Simulation summary

r²SCAN + SOC predicts that holes in orthorhombic LaInO$_{3}$ has a highest power factor normalised by the relaxation time at room temperature of 19 ×10¹⁰ W/(m K² s), a highest power factor normalised by the relaxation time at 600 K of 33 ×10¹⁰ W/(m K² s) and a highest power factor normalised by the relaxation time at 900 K of 35 ×10¹⁰ W/(m K² s).
r²SCAN+U predicts that NiAu2AlO6 (C2/c) has an electric field gradient (EFG) V$_{zz}$ at gold nuclei of 12.9 ×10²¹ V/m² and a quadrupole asymmetry parameter for gold of 0.71.